{"compound": "zinc iron iridium oxide ZnFeIrO6", "space_group": "P-31c", "system": "(10-12)-oriented surface, outermost layer O, subsurface 2 O, O and FeIr, from the bulk band edges", "method": "r2SCAN meta-GGA", "E_vac − E_VBM [eV]": 6.79}
{"compound": "InPSb (Sb content 11.1%)", "space_group": "F-43m", "system": "random substitutional alloy", "method": "r2SCAN+rVV10", "mixing energy [meV atom⁻¹]": 15.8, "enthalpic interaction parameter [eV per shared site]": 0.321, "crystal density [g/cc]": 4.91, "relative volume deviation from Vegard's law [%]": -0.2}
{"compound": "InPSb (Sb content 75.6%)", "space_group": "F-43m", "system": "random substitutional alloy", "method": "r2SCAN+rVV10", "average nearest-neighbor distance d(In–P) [Å]": 2.60, "average nearest-neighbor distance d(In–Sb) [Å]": 2.81}
{"compound": "Nb2Cs5S4Cl9", "space_group": "Immm", "system": "Se_Cl, site 8l at 0 0.25 0.13", "method": "DD-RSH-CAM", "remark": "further charges may be stable", "acceptor level (-/0) above E_v [eV]": 2.08, "acceptor level (-/0) below E_c [eV]": 2.07}
{"compound": "sodium beryllium oxide Na6Be8O11", "space_group": "P-1", "system": "(10-1)-oriented surface, outermost layer Na, subsurface Na and O, from the bulk band edges", "method": "r2SCAN meta-GGA", "E_vac − E_VBM [eV]": 3.25}
{"compound": "barium hafnium oxide Ba3Hf2O7", "space_group": "I4/mmm", "system": "F_O, site 4e at 0 0 0.31, in the growth that favours it most", "method": "r2SCAN with HSE06 band edges", "defect formation energy of the +1 charge state for E_F at the valence band edge [eV]": -3.59, "defect formation energy of the 0 charge state for E_F at the valence band edge [eV]": 1.58}
{"compound": "2H-WSe2", "system": "Mn_W, in the growth that favours it most", "method": "r2SCAN+rVV10 with HSE06 band edges", "defect formation energy with E_F halfway between the VBM and CBM [eV]": 1.58}
{"compound": "SrPd2Al9", "space_group": "I41/amd", "system": "(110) surface, ending in half a plane of SrAl over 2 Al", "method": "r2SCAN meta-GGA", "mean of the two principal surface stresses (tension positive) [N/m]": 1.9}
{"compound": "hafnium zirconium oxide HfZrO4", "space_group": "Pc", "system": "nearest-neighbor F_O–Si_Hf pair, an ordered alloy", "method": "HSE06 hybrid DFT", "metastable donor level (0/+) above E_v [eV]": 5.28, "metastable donor level (0/+) below E_c [eV]": 0.30, "metastable acceptor level (-/0) above E_v [eV]": 4.77, "metastable acceptor level (-/0) below E_c [eV]": 0.82}
{"compound": "Cu2HgSiTe3Se", "space_group": "Cm", "system": "(010) surface, ending in CuTe over HgSiTeSe", "method": "r2SCAN+rVV10", "specific surface energy [J m⁻²]": 0.59}
{"compound": "MoDyO4Cl", "space_group": "C2/m", "system": "O_i", "method": "r2SCAN with HSE06 band edges", "unpaired electron count at charge +2": 0.00, "unpaired electron count at charge +1": 1, "unpaired electron count at charge 0": 0.00, "unpaired electron count at charge -2": 0.00}
{"compound": "silver scandium selenide AgScSe2", "space_group": "P-3m1", "system": "(10-10)-oriented surface, outermost layer Se, subsurface AgSc, from the bulk band edges", "method": "r2SCAN meta-GGA", "E_vac − E_VBM [eV]": 5.59}
{"compound": "La-Mg-Bi compound LaMg3Bi3", "space_group": "R-3", "system": "V_La, in the growth that favours it most", "method": "r2SCAN+rVV10 with HSE06 band edges", "defect formation energy with E_F halfway between the VBM and CBM [eV]": 0.88}
{"compound": "Ba5Si2N6", "space_group": "P212121", "system": "Si vacancy, site 4a at 0.19 0.38 0.15, in equilibrium with the phases into which the crystal would decompose", "method": "r2SCAN with HSE06 band edges", "defect formation energy of the +4 charge state for E_F at the valence band edge [eV]": -0.99, "defect formation energy of the +3 charge state for E_F at the valence band edge [eV]": -0.49, "defect formation energy of the +2 charge state for E_F at the valence band edge [eV]": -0.09, "defect formation energy of the -1 charge state for E_F at the valence band edge [eV]": 4.44}
{"compound": "Au2(SeO3)2(SeO4)", "space_group": "Cmc21", "system": "Sr on Au's site", "method": "r2SCAN+rVV10 with HSE06 band edges", "remark": "further charges may be stable", "acceptor level (-/0) above E_v [eV]": 1.43, "acceptor level (-/0) below E_c [eV]": 1.23}
{"compound": "C14H14N8NiO2", "space_group": "P21/c", "method": "HSE06 hybrid DFT", "theoretical 1L band gap [eV]": 3.03}
{"compound": "yttrium fluoride YF3", "space_group": "P-3c1", "system": "V_F, site 12g at 0.07 0.37 0.92", "method": "r2SCAN with HSE06 band edges", "remark": "further charges may be stable", "unpaired electron count at charge +1": 0.00, "unpaired electron count at charge 0": 1, "unpaired electron count at charge -1": 0.00}
{"compound": "GeSe2O6", "space_group": "P21/c", "system": "V_Ge, in the growth that favours it most", "method": "r2SCAN with HSE06 band edges", "defect formation energy with E_F halfway between the VBM and CBM [eV]": 5.32}
{"compound": "double perovskite MgPb2TeO6", "space_group": "Fm-3m", "system": "(111)-oriented surface, outermost layer a half-occupied layer of Mg, subsurface PbO3, from the bulk band edges", "method": "r2SCAN meta-GGA", "E_vac − E_VBM [eV]": 5.45}
{"compound": "lanthanum nickel iridium oxide La2NiIrO6", "space_group": "P21/c", "system": "(11-3)-oriented surface, outermost layer O, subsurface 3 O", "method": "r2SCAN meta-GGA", "WF [eV]": 4.51}
{"compound": "low quartz (SiO2)", "system": "nearest-neighbor As_Si–Mg_Si pair", "method": "HSE06 hybrid DFT", "remark": "As_Si–Mg_Si(-3) has rearranged away from the named sites; the host may rearrange around As_Si–Mg_Si(-3); As_Si–Mg_Si(-3) may not be converged", "transition level (3-/-) above E_v [eV]": 6.45, "transition level (3-/-) below E_c [eV]": 1.33}
{"compound": "SnBeAsP", "space_group": "I212121", "system": "(110)-oriented surface, outermost layer As, subsurface BeSn, from the bulk band edges", "method": "HSE06 hybrid DFT", "E_vac − E_VBM [eV]": 5.33}
{"compound": "chromium thorium sulfide CrThS3", "space_group": "Pnma", "system": "(010)-oriented surface, outermost layer a half-occupied layer of Cr, subsurface S", "method": "r2SCAN meta-GGA", "specific surface energy [J m⁻²]": 0.85}
{"compound": "gallium aluminum oxide GaAl3O6", "space_group": "P-1", "system": "Mg_Al, site 2i at 0.32 0.08 0.68", "method": "r2SCAN with HSE06 band edges", "remark": "further charges may be stable", "zero-phonon transition energy for electron capture by the q = 0 defect [eV]": 4.36, "relaxation energy for electron capture in charge state 0 [eV]": 1.26, "mean phonon energy of the q → q − 1 electron-capture transition with q = 0 [meV]": 68, "lower-bound Huang-Rhys factor for capture of an electron by the defect with charge 0": 18.6, "classical energy barrier to non-radiative electron capture by the defect in charge state 0 [eV]": 1.91, "peak photon energy emitted if electron capture by the 0 charge state is radiative [eV]": 3.10}
{"compound": "Cu2B2SeS3", "space_group": "C2", "system": "(11-1)-oriented surface, outermost layer S, subsurface CuB, from the bulk band edges", "method": "HSE06 hybrid DFT", "electron affinity (EA) [eV]": 3.14}
{"compound": "monoclinic ZnSiO3 pyroxene", "system": "(110)-oriented surface, outermost layer O, subsurface Zn", "method": "r2SCAN meta-GGA", "specific surface energy [J m⁻²]": 0.95}
{"compound": "IrSbAs", "space_group": "P21/c", "system": "O_As, in the growth that favours it most", "method": "r2SCAN with HSE06 band edges", "defect formation energy with E_F halfway between the VBM and CBM [eV]": 2.26}
{"compound": "Y4GeS3", "space_group": "I4/mmm", "system": "(101)-oriented surface, outermost layer YS, subsurface YGe", "method": "r2SCAN meta-GGA", "WF [eV]": 2.65}
{"compound": "LaFe3B4O12", "space_group": "R32", "system": "(10-11)-oriented surface, outermost layer O, subsurface O and B, from the bulk band edges", "method": "r2SCAN+U", "electron affinity (EA) [eV]": 4.11}
{"compound": "lithium manganese oxide LiMn2O4", "space_group": "C2/m", "system": "(110)-oriented surface, outermost layer a half-occupied layer of Mn, subsurface Li, from the bulk band edges", "method": "HSE06 hybrid DFT", "E_vac − E_VBM [eV]": 4.72}
{"compound": "tetragonal TiSrO3", "system": "Pd_i migration, 2+ charge state", "method": "r2SCAN meta-GGA", "3D migration barrier [eV]": 3.00}
{"compound": "Ba-Rh compound BaRh", "space_group": "P63/mmc", "method": "r2SCAN+rVV10", "magnetic moment [Bohr magnetons per atom]": 0.36}